[HSE06] Cs2PbZn2Se4 (C2/m): calculated minimum vertical band gap = 2.349 eV